First-principles data

crystal & space group & method & width of the hyperbolic range of photon energy [eV] & chroma C* & lightness L* & redness a* & yellowness b* & least plasma energy over polarisations [eV] \\
\hline
LuCo3B2 & P6/mmm & r2SCAN & 0.00 & 7 & 76 & 4 & 5 & 2.66 \\